compound  case  method  ²⁷Al quadrupolar coupling constant [MHz]  quadrupolar asymmetry parameter ηQ  spin density integrated over the atom's Voronoi cell [electrons]  atomic s spin population ρs (PAW sphere) [electrons]  integrated d spin density inside the atomic PAW sphere [electrons]
corundum (Al2O3)  substitutional gold impurity at the aluminum site, charge 0, spin 1, about C3 symmetry, nucleus: Al with 6 O at 1.82 to 1.99 Å, 3.25 Å from the atom with the most spin, mean of 3 alike  DFT-HSE06  -3.36  0.87  0.000  -0.001  0.001